First-principles data

r2SCAN predicts that ThTcAsN (P4/nmm) has an interband ε2 averaged over 800–2500 nm of 8.9.

r2SCAN predicts that PtSbP (P21/c, No. 14) has an interband ε2 averaged over 800–2500 nm of 5.6.

r2SCAN gives CoNiPt intermetallic (Imm2, No. 44) an interband ε2 averaged over 800–2500 nm of 55.

r2SCAN predicts that Fe3Rh4Si (I4/mmm) has an interband ε2 averaged over 800–2500 nm of 28.